Calculated properties

InGaSe2 [R3m], I substituting for Se (next to 3 Ga), under +2% of biaxial strain in the (0001) plane (on the ordered crystal's own axes), 1 in 14 | PBE+D3(BJ) | unit cell dimension a 3.971 angstrom | c-axis lattice parameter 24.24 angstrom | ⟨dNN⟩ (dopant site, 3-fold coordination) 2.864 angstrom | relative change in mean atomic volume 0.881 %
Ga2AlSbAs2 [Imm2] | DFT (PBEsol) | unit cell dimension a 4.118 angstrom | b-axis lattice constant 4.119 angstrom | c-axis lattice parameter 17.49 angstrom